TASK predicts that AsB<sub>5</sub>N<sub>3</sub>P (Imm2) has a m<sub>e</sub>* of 0.32 m_e.
DFT-LDA predicts that As<sub>2</sub>GePb (I-42d) has a V/N of 25.0 Å3/atom.